Calculated properties

r2SCAN+rVV10 gives a surface O atom (bonded to Si, and to Zr of the adsorbate; 0.4 Å below the adsorbate-free surface's top heavy atom; one of 2 alike) beside the adsorbed product of the step O-H* + O-Zr(NEtMe)3* → (O)2Zr(NEtMe)2* + HNEtMe (earlier: Zr(NEtMe)4 binds at O-H and loses NEtMe as HNEtMe) on amorphous SiO2 surface with OH at an areal density of 4.1 nm⁻² (surface coverage 0.69 nm⁻²) (remark: one small patch, and a learned potential made the glass; the surface is metastable, as it has a lower form; the product may have lower forms) a d(O–Si) of 1.60 Å and an interatomic distance of the O-Zr bond (substrate to adsorbate) of 2.03 Å.